Computed values

* AlB$_{2}$N$_{2}$P (space group Cm, monoclinic), $\mathrm{O_{N}}$ center (next to 1 B), with 5% oxygen: r2SCAN+rVV10 computed largest gap near E$_{F}$ 0.761 eV, computed energy gap between occupied and unoccupied states 0.000 eV
* HfZr (space group R-3m), (10-10) surface, 3.6 Å film: PBE N(E) within ~0.2 eV of E$_{F}$ 1.689 states/eV per atom